DFT results

V_Si close to the interface between nitrided SiO<sub>2</sub> and the polar faces of 4H-SiC, 6.4 Å into the 4H-SiC from interface 2, the C face, (000-1), of 4H-SiC against nitrided SiO2, at a site bonded to 4 C | HSE06 hybrid DFT (remark: one site in one model; the defect moves or rebonds away from this site) | net spin polarization N↑ − N↓ in charge state +1: 1 Bohr magnetons | closest C–C distance across the vacancy at charge +1: 1.57 Å | largest atomic Hirshfeld spin population, on C, charge state +1: 0.51 Bohr magnetons